Calculated properties

compound & space group & functional & result \\
\hline
TlIn2GaSe4 & I222 & HSE06 & calculated smallest direct band-gap energy E_g,dir 0.58 eV; calculated band gap in the presence of spin-orbit coupling 0.47 eV; calculated minimum direct band gap with spin-orbit coupling 0.47 eV \\
B3AsO6 & C2/c & r2SCAN shifted to the HSE06 gap & threshold energy for direct absorption of 1 per micrometer 6.18 eV; calculated excess of the optical onset over the energy gap 0.47 eV; threshold energy for direct absorption of 10 per micrometer 6.33 eV; α_direct at λ = 589 nm 0.00 per μm; photovoltaic efficiency limit of a 0.5 μm film from direct optical transitions 0.0 % \\
defect chalcopyrite CdAl2Se4 & No. 82 & r2SCAN+rVV10 & bulk-to-shear modulus ratio 1.91; P-wave velocity V_P 3.94 km/s; transverse speed of sound 2.18 km/s; average elastic wave velocity v_m 2.43 km/s; Debye temperature (Θ_D) 246 K; minimum lattice thermal conductivity κ_min 0.53 W/(m K) \\
Al2(HPO3)3 & No. 176 & HSE06 & calculated smallest direct band-gap energy E_g,dir 8.36 eV; calculated band gap in the presence of spin-orbit coupling 8.33 eV \\
La2MgAu4Ga3 & No. 115 & r2SCAN & spectral width of the hyperbolic regime 0.00 eV; ⟨ε_2^inter⟩ (800–2500 nm) 34 \\
Au4Sb & No. 87 & r2SCAN & distance between nearest gold atoms 2.94 angstrom; shortest Au–Sb bond length 3.00 angstrom \\
BaGd2Si3O10 & P21/m & r2SCAN & shear elastic modulus 34.1 GPa; modulus of elasticity in tension 91.1 GPa; Poisson's ratio 0.34; ρ 5.20 g/cc; modulus of hydrostatic compression 89.7 GPa; elastic anisotropy index Aᵁ 3.0 \\
C7H5Cl2FN2O3 & No. 2 & r2SCAN+rVV10 & average Bader charge of C 0.79 e; average Bader charge of H 0.37 e; average Bader charge of O -1.21 e; average Bader charge of N -1.30 e; average Bader charge of Cl -0.21 e; average Bader charge of F -0.69 e \\
BeTe & No. 166 & r2SCAN+rVV10 & volume per atom 23.5 Å³ per atom \\
Y6BiAs3Se2 & C2/m & r2SCAN+rVV10 & plasma frequency 3.90 eV; √⟨v_F²⟩ 7.25 ×10⁵ m/s; figure of merit ρ_0λ 24.1 ×10⁻¹⁶ Ω m²; minimum unscreened plasma frequency 3.68 eV; max. plasma freq. 4.04 eV; resistivity–mean free path product along the best axis 22.3 ×10⁻¹⁶ Ω m² \\
V2Ni3Pd4 & C2/m & r2SCAN & plasma frequency 2.37 eV; √⟨v_F²⟩ 1.83 ×10⁵ m/s; figure of merit ρ_0λ 17.6 ×10⁻¹⁶ Ω m²; minimum unscreened plasma frequency 1.97 eV; max. plasma freq. 2.97 eV; resistivity–mean free path product along the best axis 11.6 ×10⁻¹⁶ Ω m² \\
YGaSn & I41md & r2SCAN & orbital-resolved DOS at E_F for Y 4d (eV⁻¹ per Y atom) 0.57; orbital-resolved DOS at E_F for Ga 4s (eV⁻¹ per Ga atom) 0.13; orbital-resolved DOS at E_F for Ga 4p (eV⁻¹ per Ga atom) 0.19; orbital-resolved DOS at E_F for Sn 5s (eV⁻¹ per Sn atom) 0.11; orbital-resolved DOS at E_F for Sn 5p (eV⁻¹ per Sn atom) 0.17 \\
Na2MgGeO4 & No. 7 & r2SCAN & shear elastic modulus 32.8 GPa; modulus of elasticity in tension 85.8 GPa; Poisson's ratio 0.31; ρ 3.22 g/cc; modulus of hydrostatic compression 73.2 GPa; elastic anisotropy index Aᵁ 0.60 \\
K6InF12 & No. 148 & r2SCAN & elastic stiffness constant C11 46.0 GPa; elastic stiffness constant C12 23.8 GPa; elastic stiffness constant C13 18.2 GPa; elastic stiffness constant C33 42.4 GPa; elastic stiffness constant C44 8.8 GPa; elastic stiffness constant C14 1.5 GPa \\
Y4Zn & C2/m & r2SCAN & elastic stiffness constant C46 -0.6 GPa \\
Sr2GaAsN & No. 11 & r2SCAN & formation energy -0.91 eV atom⁻¹ \\
C12H8N6 & No. 14 & r2SCAN+rVV10 & CBM effective mass 4.20 m0 \\
CeWO5 & No. 15 & r2SCAN & energy above hull (E_hull) 66 meV per atom; energy of cohesion 6.58 eV atom⁻¹; ρ 6.81 g/cc; ΔE_f with SOC -2.843 eV atom⁻¹ \\
C13H12N2O5 & No. 2 & r2SCAN+rVV10 & energy above hull (E_hull) 333 meV per atom; energy of cohesion 4.97 eV atom⁻¹; ρ 1.58 g/cc \\
CaInGa6 & No. 25 & r2SCAN & K_0 53 GPa \\
KOsBr6 & No. 166 & r2SCAN+rVV10 & m_e* (∥ ab) 3.9 m0; m_e* along c 4.7 m0 \\
Sc3NiAl3Si2 & P-62m & r2SCAN & elastic stiffness constant C11 208 GPa; elastic stiffness constant C12 60.5 GPa; elastic stiffness constant C13 69.1 GPa; elastic stiffness constant C33 208 GPa; elastic stiffness constant C44 111 GPa \\
PdPt8Al2 & No. 12 & r2SCAN & formation energy -0.51 eV atom⁻¹ \\
Ca2Pd3PtGe4 & No. 115 & r2SCAN & interband ε_2 at 0.5 eV 51; interband ε_2 at 0.75 eV 58; interband ε_2 at 1 eV 42; interband ε_2 at 1.25 eV 29; interband ε_2 at 1.5 eV 18; interband ε_2 at 2 eV 10 \\